Relaxed structures from a DFT study of Hf on Ge's site at the Lomer edge dislocation in Ge (Fd-3m)

They can include metastable forms and reference structures, such as a clean host or a free molecule. Learned potentials proposed many of the starting structures, and made any amorphous part.

The defect in the dipole's cell (Ge559Hf, charge -2), relaxed in r2SCAN:
560
Lattice="19.962 -20.1924 -2.0262 19.9653 20.1924 1.9898 0 0 16.0607" pbc="T T T"
Ge 30.604 -4.896 -0.052
Ge 20.056 -18.034 -0.017
Ge 22.158 -16.59 -0.02
Ge 18.184 -16.539 -0.012
Ge 20.496 -12.268 -0.016
Ge 24.504 -12.278 -0.022
Ge 16.586 -12.214 -0.014
Ge 12.656 -12.089 -0.012
Ge 26.569 -10.857 -0.023
Ge 10.642 -10.766 -0.01
Ge 14.661 -10.766 -0.013
Ge 18.56 -10.795 -0.016
Ge 22.505 -10.822 -0.019
Ge 8.648 -6.772 -0.008
Ge 12.645 -6.771 -0.012
Ge 16.523 -6.608 -0.014
Ge 20.398 -6.497 -0.017
Ge 24.428 -6.458 -0.024
Ge 28.527 -6.348 -0.01
Ge 32.683 -6.347 -0.016
Ge 10.646 -5.475 -0.01
Ge 6.783 -5.264 -0.007
Ge 14.51 -5.264 -0.012
Ge 18.361 -5.059 -0.016
Ge 22.337 -5.037 -0.02
Ge 26.387 -4.95 -0.028
Ge 34.824 -4.947 -0.039
Ge 9.403 -1.309 -0.009
Ge 11.896 -1.308 -0.011
Ge 5.639 -0.822 -0.004
Ge 15.657 -0.821 -0.014
Ge 1.614 -0.745 0
Ge 19.678 -0.747 -0.017
Ge 23.696 -0.692 -0.016
Ge 37.514 -0.686 -0.035
Ge 27.742 -0.523 -0.023
Ge 33.465 -0.519 -0.03
Ge 30.602 -3.232 1.927
Ge 19.684 -19.443 1.989
Ge 22.339 -15.158 1.988
Ge 18.365 -15.125 1.994
Ge 20.401 -13.693 1.991
Ge 24.429 -13.741 1.986
Ge 16.517 -13.586 1.993
Ge 10.644 -9.428 1.998
Ge 14.663 -9.425 1.995
Ge 18.562 -9.4 1.992
Ge 22.505 -9.371 1.989
Ge 26.562 -9.363 1.989
Ge 30.606 -9.343 1.98
Ge 8.63 -8.104 2
Ge 12.657 -8.103 1.996
Ge 16.589 -7.98 1.994
Ge 20.493 -7.924 1.991
Ge 24.506 -7.922 1.987
Ge 28.568 -7.852 1.995
Ge 10.649 -4.172 1.997
Ge 6.872 -3.901 2
Ge 14.427 -3.9 1.995
Ge 18.18 -3.641 1.992
Ge 22.153 -3.604 1.987
Ge 26.248 -3.496 1.983
Ge 34.959 -3.49 1.972
Ge 8.875 -2.598 1.998
Ge 12.422 -2.599 1.997
Ge 5.191 -2.219 2.002
Ge 16.108 -2.218 1.994
Ge 20.054 -2.151 1.989
Ge 24.061 -2.109 1.989
Ge 37.152 -2.108 1.969
Ge 28.206 -1.955 1.966
Ge 32.997 -1.954 1.957
Ge 8.278 1.971 2.002
Ge 13.018 1.971 1.996
Ge 4.111 2.113 2.008
Ge 17.179 2.114 1.99
Ge 21.187 2.158 1.989
Ge 25.124 2.233 1.994
Ge 36.081 2.235 1.985
Ge 28.831 2.594 1.975
Ge 32.374 2.594 1.973
Ge 10.648 3.24 1.999
Ge 6.306 3.495 2.003
Ge 14.986 3.501 1.994
Ge 19.089 3.609 1.991
Ge 23.057 3.655 1.99
Ge 26.824 3.898 1.981
Ge 34.381 3.899 1.976
Ge 30.603 4.17 1.978
Ge 8.622 7.822 2.001
Ge 12.667 7.824 1.996
Ge 16.746 7.92 1.994
Ge 20.753 7.929 1.988
Ge 24.662 7.98 1.985
Ge 28.593 8.102 1.982
Ge 10.644 9.332 1.998
Ge 14.68 9.341 1.997
Ge 18.744 9.376 1.989
Ge 22.689 9.4 1.986
Ge 26.588 9.425 1.984
Ge 24.736 13.585 1.984
Ge 16.824 13.74 1.991
Ge 20.859 13.699 1.989
Ge 22.897 15.135 1.986
Ge 18.919 15.158 1.99
Ge 20.05 -18.036 3.996
Ge 22.154 -16.593 3.994
Ge 18.177 -16.544 3.998
Ge 20.496 -12.267 3.998
Ge 24.503 -12.278 3.996
Ge 16.586 -12.214 4.001
Ge 12.655 -12.09 4.003
Ge 26.57 -10.857 3.998
Ge 10.642 -10.766 4.005
Ge 14.66 -10.767 4.002
Ge 18.56 -10.796 4
Ge 22.505 -10.821 3.997
Ge 8.648 -6.772 4.007
Ge 12.646 -6.77 4.003
Ge 16.525 -6.607 4.001
Ge 20.402 -6.496 3.998
Ge 24.433 -6.457 3.993
Ge 28.554 -6.313 3.984
Ge 32.655 -6.307 3.981
Ge 10.646 -5.474 4.005
Ge 6.782 -5.264 4.008
Ge 14.511 -5.263 4.003
Ge 18.365 -5.059 3.999
Ge 22.343 -5.037 3.995
Ge 26.399 -4.956 3.99
Ge 34.813 -4.953 3.979
Ge 30.603 -4.771 3.967
Ge 9.403 -1.31 4.006
Ge 11.896 -1.309 4.005
Ge 5.636 -0.821 4.01
Ge 15.66 -0.822 4.001
Ge 1.605 -0.747 4.014
Ge 19.685 -0.749 3.997
Ge 23.712 -0.695 3.997
Ge 37.495 -0.692 3.978
Ge 27.811 -0.555 3.985
Ge 33.392 -0.555 3.978
Ge 7.866 0.555 4.009
Ge 13.431 0.557 4.003
Ge 3.76 0.696 4.014
Ge 17.533 0.7 3.997
Ge 21.562 0.754 3.996
Ge 25.583 0.831 3.995
Ge 35.622 0.829 3.984
Ge 29.354 1.306 3.986
Ge 31.85 1.307 3.984
Ge 10.647 4.775 4.007
Ge 6.441 4.957 4.012
Ge 14.849 4.961 4.002
Ge 18.907 5.039 3.999
Ge 22.878 5.069 3.996
Ge 26.741 5.262 3.989
Ge 34.468 5.262 3.984
Ge 30.605 5.472 3.987
Ge 8.597 6.307 4.009
Ge 12.694 6.312 4.005
Ge 16.819 6.457 4.002
Ge 20.844 6.504 3.996
Ge 24.727 6.607 3.992
Ge 28.606 6.769 3.989
Ge 32.603 6.77 3.985
Ge 14.688 10.834 4.01
Ge 18.747 10.827 3.998
Ge 22.692 10.795 3.994
Ge 26.59 10.766 3.992
Ge 24.666 12.213 3.992
Ge 12.681 12.345 4.017
Ge 16.746 12.275 3.999
Ge 20.76 12.272 3.996
Ge 19.102 16.593 3.997
Ge 23.082 16.553 3.994
Ge 21.205 18.04 3.996
Ge 19.684 -19.443 6.003
Ge 22.337 -15.159 6.001
Ge 18.364 -15.126 6.005
Ge 20.4 -13.694 6.004
Ge 24.427 -13.746 5.999
Ge 16.516 -13.586 6.009
Ge 10.644 -9.428 6.013
Ge 14.663 -9.425 6.009
Ge 18.562 -9.399 6.007
Ge 22.507 -9.369 6.004
Ge 26.575 -9.346 5.998
Ge 30.605 -9.332 5.995
Ge 8.63 -8.104 6.015
Ge 12.657 -8.103 6.011
Ge 16.589 -7.98 6.008
Ge 20.494 -7.923 6.006
Ge 24.508 -7.92 6.002
Ge 28.585 -7.819 5.998
Ge 10.648 -4.172 6.013
Ge 6.87 -3.901 6.015
Ge 14.428 -3.9 6.011
Ge 18.183 -3.642 6.006
Ge 22.16 -3.606 6.002
Ge 26.264 -3.498 6
Ge 34.946 -3.494 5.99
Ge 30.602 -3.24 5.995
Ge 8.875 -2.598 6.013
Ge 12.422 -2.599 6.012
Ge 5.188 -2.219 6.017
Ge 16.11 -2.218 6.009
Ge 20.06 -2.153 6.005
Ge 24.069 -2.109 6.004
Ge 37.144 -2.109 5.985
Ge 28.229 -1.966 5.998
Ge 32.975 -1.966 5.992
Ge 8.278 1.97 6.016
Ge 13.019 1.97 6.011
Ge 4.109 2.112 6.022
Ge 17.179 2.114 6.003
Ge 21.191 2.157 6.004
Ge 25.131 2.226 6
Ge 36.071 2.225 5.99
Ge 28.828 2.595 5.996
Ge 32.376 2.594 5.994
Ge 10.648 3.239 6.013
Ge 6.305 3.494 6.017
Ge 14.987 3.499 6.008
Ge 19.091 3.607 6.006
Ge 23.062 3.652 6.001
Ge 26.823 3.899 5.997
Ge 34.381 3.9 5.992
Ge 30.602 4.169 5.995
Ge 8.624 7.822 6.017
Ge 12.666 7.824 6.013
Ge 16.747 7.919 6.011
Ge 20.752 7.929 6.002
Ge 24.663 7.979 6
Ge 28.594 8.102 5.997
Ge 10.645 9.335 6.015
Ge 14.681 9.339 6.017
Ge 18.744 9.376 6.005
Ge 22.689 9.399 6.001
Ge 26.588 9.425 5.999
Ge 24.734 13.586 5.999
Ge 16.82 13.742 6.007
Ge 20.855 13.701 6.003
Ge 22.894 15.135 6.001
Ge 18.913 15.16 6.004
Ge 20.055 -18.035 8.01
Ge 22.157 -16.591 8.009
Ge 18.183 -16.54 8.01
Ge 20.495 -12.268 8.012
Ge 24.502 -12.279 8.004
Ge 16.586 -12.214 8.016
Ge 12.656 -12.089 8.018
Ge 26.569 -10.859 7.998
Ge 10.641 -10.766 8.02
Ge 14.661 -10.767 8.016
Ge 18.56 -10.796 8.014
Ge 22.505 -10.822 8.01
Ge 8.647 -6.772 8.022
Ge 12.646 -6.771 8.018
Ge 16.524 -6.607 8.016
Ge 20.402 -6.495 8.013
Ge 24.433 -6.457 8.008
Ge 28.554 -6.31 8.009
Ge 32.655 -6.309 8.005
Ge 10.646 -5.475 8.021
Ge 6.782 -5.264 8.023
Ge 14.511 -5.264 8.018
Ge 18.364 -5.059 8.015
Ge 22.343 -5.036 8.012
Ge 26.398 -4.955 8.011
Ge 34.813 -4.954 8
Ge 30.605 -4.77 8.023
Ge 9.402 -1.309 8.021
Ge 11.896 -1.308 8.02
Ge 5.636 -0.823 8.025
Ge 15.66 -0.822 8.016
Ge 1.605 -0.747 8.028
Ge 19.685 -0.749 8.011
Ge 23.713 -0.696 8.012
Ge 37.495 -0.692 7.993
Ge 27.811 -0.556 8.011
Ge 33.392 -0.554 8.005
Ge 7.865 0.555 8.023
Ge 13.433 0.557 8.018
Ge 3.76 0.695 8.029
Ge 17.533 0.701 8.011
Ge 21.563 0.753 8.011
Ge 25.583 0.83 8.005
Ge 35.622 0.83 7.995
Ge 29.354 1.305 8.006
Ge 31.85 1.307 8.004
Ge 10.646 4.773 8.021
Ge 6.44 4.955 8.026
Ge 14.85 4.957 8.016
Ge 18.908 5.038 8.012
Ge 22.878 5.069 8.006
Ge 26.741 5.262 8.006
Ge 34.468 5.262 8
Ge 30.605 5.471 8.003
Ge 8.597 6.306 8.023
Ge 12.694 6.307 8.018
Ge 16.821 6.453 8.016
Ge 20.844 6.504 8.009
Ge 24.728 6.607 8.007
Ge 28.606 6.769 8.004
Ge 32.603 6.77 8.001
Ge 18.745 10.829 8.012
Ge 22.691 10.796 8.008
Ge 26.59 10.767 8.006
Ge 14.676 10.85 8.018
Ge 24.665 12.214 8.007
Ge 16.743 12.277 8.014
Ge 20.759 12.273 8.01
Ge 12.664 12.375 8.019
Ge 19.096 16.592 8.013
Ge 23.079 16.552 8.009
Ge 21.201 18.038 8.011
Ge 19.695 -19.439 10.018
Ge 22.339 -15.157 10.017
Ge 18.365 -15.125 10.02
Ge 20.401 -13.694 10.019
Ge 24.429 -13.742 10.014
Ge 16.517 -13.586 10.023
Ge 10.644 -9.428 10.028
Ge 14.663 -9.426 10.024
Ge 18.561 -9.4 10.022
Ge 22.505 -9.372 10.018
Ge 26.561 -9.365 10.006
Ge 30.605 -9.343 10.01
Ge 8.63 -8.104 10.03
Ge 12.657 -8.103 10.026
Ge 16.588 -7.98 10.023
Ge 20.493 -7.924 10.02
Ge 24.505 -7.923 10.016
Ge 28.566 -7.852 9.998
Ge 10.648 -4.172 10.028
Ge 6.871 -3.901 10.03
Ge 14.427 -3.9 10.025
Ge 18.179 -3.642 10.022
Ge 22.154 -3.604 10.019
Ge 26.249 -3.496 10.018
Ge 34.959 -3.49 10.007
Ge 8.875 -2.598 10.028
Ge 12.421 -2.599 10.027
Ge 5.191 -2.219 10.033
Ge 16.107 -2.218 10.024
Ge 20.054 -2.151 10.02
Ge 24.061 -2.109 10.021
Ge 37.152 -2.108 10.001
Ge 28.207 -1.955 10.032
Ge 32.998 -1.954 10.025
Ge 8.278 1.97 10.031
Ge 13.017 1.97 10.025
Ge 4.11 2.112 10.036
Ge 17.178 2.113 10.018
Ge 21.187 2.157 10.017
Ge 25.123 2.233 10.004
Ge 36.08 2.234 9.995
Ge 28.831 2.594 10.017
Ge 32.374 2.594 10.014
Ge 10.647 3.239 10.029
Ge 6.305 3.494 10.033
Ge 14.986 3.499 10.024
Ge 19.09 3.607 10.02
Ge 23.057 3.655 10.012
Ge 26.824 3.898 10.014
Ge 34.38 3.899 10.008
Ge 30.602 4.17 10.012
Ge 8.623 7.822 10.029
Ge 12.665 7.824 10.024
Ge 16.745 7.92 10.019
Ge 20.752 7.929 10.016
Ge 24.662 7.98 10.014
Ge 28.593 8.102 10.011
Ge 10.644 9.334 10.027
Ge 14.679 9.34 10.018
Ge 18.743 9.376 10.018
Ge 22.689 9.4 10.015
Ge 26.588 9.425 10.013
Ge 24.734 13.586 10.014
Ge 16.82 13.741 10.023
Ge 20.855 13.701 10.018
Ge 22.895 15.135 10.016
Ge 18.913 15.159 10.021
Ge 30.604 -3.233 10.064
Ge 20.057 -18.032 12.027
Ge 22.159 -16.59 12.024
Ge 18.186 -16.536 12.029
Ge 20.495 -12.269 12.028
Ge 24.504 -12.278 12.022
Ge 16.587 -12.214 12.031
Ge 12.656 -12.089 12.034
Ge 26.57 -10.857 12.019
Ge 10.642 -10.766 12.035
Ge 14.661 -10.767 12.032
Ge 18.56 -10.795 12.03
Ge 22.504 -10.823 12.026
Ge 8.648 -6.772 12.037
Ge 12.645 -6.771 12.034
Ge 16.523 -6.608 12.031
Ge 20.398 -6.497 12.027
Ge 24.427 -6.459 12.025
Ge 28.525 -6.351 12.004
Ge 32.682 -6.344 12.002
Ge 10.646 -5.474 12.036
Ge 6.783 -5.264 12.038
Ge 14.51 -5.264 12.033
Ge 18.361 -5.059 12.03
Ge 22.337 -5.038 12.027
Ge 26.387 -4.951 12.029
Ge 30.603 -4.897 12.043
Ge 34.823 -4.947 12.018
Ge 9.402 -1.31 12.036
Ge 11.895 -1.309 12.035
Ge 5.64 -0.821 12.04
Ge 15.656 -0.821 12.03
Ge 1.613 -0.745 12.043
Ge 19.676 -0.748 12.026
Ge 23.695 -0.691 12.025
Ge 37.514 -0.687 12.006
Ge 27.741 -0.522 12.019
Ge 33.463 -0.52 12.013
Ge 7.868 0.555 12.039
Ge 13.429 0.558 12.034
Ge 3.765 0.696 12.044
Ge 17.528 0.701 12.027
Ge 21.552 0.755 12.026
Ge 25.549 0.854 12.014
Ge 35.657 0.853 12.003
Ge 29.348 1.293 12.024
Ge 31.857 1.295 12.021
Ge 10.646 4.774 12.035
Ge 6.441 4.957 12.04
Ge 14.848 4.961 12.03
Ge 18.906 5.038 12.026
Ge 22.877 5.069 12.021
Ge 26.739 5.262 12.021
Ge 34.47 5.263 12.015
Ge 30.605 5.475 12.018
Ge 8.597 6.308 12.037
Ge 12.693 6.312 12.033
Ge 16.819 6.457 12.028
Ge 20.843 6.503 12.023
Ge 24.726 6.607 12.022
Ge 28.605 6.77 12.019
Ge 32.605 6.771 12.015
Ge 14.687 10.835 12.026
Ge 18.747 10.827 12.028
Ge 22.691 10.795 12.023
Ge 26.59 10.766 12.021
Ge 24.665 12.213 12.022
Ge 12.679 12.345 12.022
Ge 16.745 12.275 12.029
Ge 20.76 12.272 12.024
Ge 19.102 16.593 12.029
Ge 23.082 16.553 12.025
Ge 21.205 18.04 12.026
Ge 19.696 -19.44 14.035
Ge 22.34 -15.157 14.033
Ge 18.366 -15.125 14.039
Ge 20.401 -13.693 14.037
Ge 24.429 -13.742 14.03
Ge 16.518 -13.586 14.039
Ge 10.644 -9.428 14.043
Ge 14.663 -9.425 14.04
Ge 18.561 -9.4 14.037
Ge 22.504 -9.371 14.034
Ge 26.566 -9.359 14.028
Ge 30.605 -9.341 14.025
Ge 8.63 -8.104 14.045
Ge 12.657 -8.103 14.041
Ge 16.588 -7.98 14.039
Ge 20.492 -7.923 14.036
Ge 24.505 -7.923 14.032
Ge 28.572 -7.842 14.028
Ge 10.647 -4.172 14.044
Ge 6.872 -3.901 14.046
Ge 14.425 -3.901 14.041
Ge 18.17 -3.643 14.037
Ge 22.129 -3.608 14.033
Ge 26.2 -3.476 14.03
Ge 35.009 -3.47 14.02
Hf 30.601 -3.133 14.026
Ge 8.875 -2.598 14.044
Ge 12.42 -2.6 14.043
Ge 5.194 -2.218 14.048
Ge 16.102 -2.216 14.039
Ge 20.041 -2.153 14.035
Ge 24.023 -2.108 14.035
Ge 37.19 -2.106 14.016
Ge 28.124 -1.916 14.03
Ge 33.084 -1.913 14.021
Ge 8.279 1.971 14.047
Ge 13.017 1.971 14.041
Ge 17.176 2.115 14.034
Ge 21.185 2.16 14.034
Ge 25.117 2.238 14.03
Ge 36.087 2.238 14.02
Ge 28.832 2.598 14.027
Ge 32.374 2.596 14.024
Ge 10.648 3.24 14.043
Ge 6.307 3.496 14.048
Ge 14.985 3.501 14.038
Ge 19.087 3.609 14.036
Ge 23.054 3.659 14.031
Ge 26.822 3.898 14.028
Ge 34.382 3.899 14.023
Ge 30.603 4.173 14.025
Ge 8.622 7.821 14.045
Ge 12.667 7.824 14.041
Ge 16.746 7.919 14.037
Ge 20.753 7.928 14.032
Ge 24.662 7.98 14.03
Ge 28.593 8.102 14.027
Ge 10.644 9.331 14.044
Ge 14.681 9.34 14.038
Ge 18.745 9.375 14.035
Ge 22.689 9.4 14.031
Ge 26.588 9.425 14.029
Ge 24.736 13.585 14.029
Ge 16.824 13.74 14.039
Ge 20.858 13.699 14.033
Ge 22.897 15.135 14.031
Ge 18.919 15.159 14.036
Ge 4.113 2.113 14.052
Ge 13.43 0.558 16.049
Ge 17.528 0.702 16.042
Ge 21.553 0.756 16.042
Ge 25.549 0.853 16.046
Ge 35.658 0.855 16.036
Ge 29.348 1.293 16.029
Ge 31.857 1.295 16.027
Ge 14.849 4.959 16.046
Ge 18.907 5.04 16.043
Ge 22.878 5.069 16.04
Ge 26.74 5.263 16.035
Ge 34.47 5.262 16.03
Ge 30.606 5.475 16.033
Ge 12.694 6.309 16.049
Ge 16.819 6.457 16.046
Ge 20.844 6.504 16.041
Ge 24.726 6.608 16.037
Ge 28.605 6.771 16.035
Ge 32.605 6.771 16.031
Ge 14.685 10.838 16.048
Ge 18.748 10.827 16.042
Ge 22.692 10.795 16.039
Ge 26.591 10.767 16.037
Ge 24.666 12.214 16.037
Ge 16.746 12.274 16.044
Ge 20.761 12.273 16.04
Ge 12.676 12.351 16.049
Ge 19.125 16.59 16.044
Ge 23.09 16.552 16.04
Ge 21.218 18.04 16.041
Ge 7.867 0.556 16.054
Ge 3.766 0.697 16.06
Ge 10.646 4.774 16.052
Ge 6.441 4.956 16.056
Ge 8.597 6.307 16.054
